First-principles data

When orthorhombic As2SO6 in P21212 is calculated with r2SCAN+rVV10, the rigidity modulus is 14 GPa and the modulus of elasticity is 36 GPa. When orthorhombic Mg3MnTe4 in Pmm2 is calculated with DFT-r2SCAN, the density ρ is 3.98 g/cc, the decomposition energy ΔE_d (compound minus competing phases) is 10 meV per atom and the cohesive energy (E_coh) is 3.12 eV/atom. When a (118) slab of tetragonal TlAsO4 in I41/a is calculated with r2SCAN+rVV10, the surface energy γ is 0.98 J/m2. We ran DFT-HSE06 on monoclinic Cu2HgGeSe3S in Cm and found that its theoretical smallest direct gap is 0.62 eV.